| Crystal | Symmetry | Theory | Remark | Onset of direct absorption at 1 per μm [eV] | Calculated onset above band gap [eV] | Onset of direct absorption at 10 per μm [eV] | Direct absorption at 589 nm [per μm] | Efficiency of an ideal solar cell 0.5 μm thick by direct absorption [%] |
|---|---|---|---|---|---|---|---|---|
| Rb3MnCl5 | I4/mcm | r2SCAN+U+rVV10 shifted to the HSE06 gap | - | 5.74 | 0.05 | 6.74 | 0.00 | 0.0 |
| C5H9NS2 | P-1 | r2SCAN+rVV10 shifted to the HSE06 gap | - | 4.26 | 0.21 | 4.37 | 0.00 | 0.0 |
| Cs2RhAgH6 | P-3m1 | r2SCAN shifted to the HSE06 gap | - | 3.84 | 0.12 | 3.88 | 0.00 | 0.2 |
| Hf(HPO3)2 | P-3 | r2SCAN+rVV10 shifted to the HSE06 gap | - | 7.40 | 0.43 | 7.62 | 0.00 | 0.0 |
| Ta9O21(AsO4) | I-4 | r2SCAN shifted to the HSE06 gap | - | 4.91 | 0.54 | 5.24 | 0.00 | 0.0 |
| Cs3LaEr2Se6 | C2/m | r2SCAN+rVV10 shifted to the HSE06 gap | 4f levels left out | 3.26 | 0.57 | 3.41 | 0.00 | 2.2 |
| Bi3ScO6 | R-3 | r2SCAN shifted to the HSE06 gap | - | 3.62 | 0.16 | 4.06 | 0.00 | 0.8 |
| Rb2(N3)I | P4/mbm | r2SCAN+rVV10 shifted to the HSE06 gap | - | 5.62 | 0.31 | 5.88 | 0.00 | 0.0 |
| CoFeP2O7 | P1 | r2SCAN+U shifted to the HSE06 gap | - | 3.76 | 0.04 | 6.57 | 0.00 | 0.2 |
| Ca3Ga2N4 | C2/c | r2SCAN shifted to the HSE06 gap | - | 3.26 | 0.08 | 4.25 | 0.00 | 2.4 |
| Ho2SiO5 | P21/c | r2SCAN shifted to the HSE06 gap | 4f levels left out | 6.87 | 0.36 | 7.37 | 0.00 | 0.0 |
| KNpO2(NO3)3 | C2/c | r2SCAN shifted to the HSE06 gap | - | 4.81 | 1.20 | 5.20 | 0.00 | 0.0 |